Calculated properties

We ran DFT (PBEsol) on Mn₂CdSi [P4/mmm, #123] and found that its lowest zone-centre optic mode frequency (negative when imaginary) is 114.6 cm⁻¹.
When NiAuSn₈ [C222, #21] is calculated with SevenNet-0 (machine-learned potential), the lowest zone-centre optic mode frequency (negative when imaginary) is 27.13 cm⁻¹.
We ran SevenNet-0+D3(BJ) (machine-learned potential) on Cu2WP2Cl2 [Fmm2] and found that its lowest zone-centre optic mode frequency (negative when imaginary) is 48.66 cm⁻¹.
When CoCu2 [C2/m] is calculated with EAM (force field), the lowest zone-centre optic mode frequency (negative when imaginary) is 114.7 cm⁻¹.
We ran SevenNet-l3i5 (machine-learned potential) on ordered Ga₀.₆Al₀.₄P₀.₂As₀.₈ [R3m, #160] and found that its lowest zone-centre optic mode frequency (negative when imaginary) is 43.50 cm⁻¹.
When ordered GaAs₀.₈Sb₀.₂ [Cm, #8] is calculated with DFT (PBE), the lowest zone-centre optic mode frequency (negative when imaginary) is 54.09 cm⁻¹.
When Au₄Ag [R3̄m, #166] is calculated with DFT (PBEsol), the lowest zone-centre optic mode frequency (negative when imaginary) is 32.83 cm⁻¹.
When ordered InP₀.₄As₀.₄Sb₀.₂ [Imm2, #44] is calculated with MACE-MPA-0+D3(BJ) (machine-learned potential), the lowest zone-centre optic mode frequency (negative when imaginary) is 35.72 cm⁻¹.
We ran DFT (PBEsol) on WGeSi [I4mm, #107] and found that its lowest zone-centre optic mode frequency (negative when imaginary) is 185.6 cm⁻¹.
We ran PET-MAD-S 1.6 (machine-learned potential) on IrSbS [Pmn21] and found that its lowest zone-centre optic mode frequency (negative when imaginary) is 98.85 cm⁻¹.
When Ni2Al5 [C2/m] is calculated with EAM (force field) (remark: doubtful: it relaxed to a cell whose proportions differ from the given one's by over 8%), the lowest zone-centre optic mode frequency (negative when imaginary) is 145.1 cm⁻¹.
When Ga₂AlPAs₂ [I4̄m2, #119] is calculated with PET-OMAD-S (machine-learned potential), the lowest zone-centre optic mode frequency (negative when imaginary) is 72.58 cm⁻¹.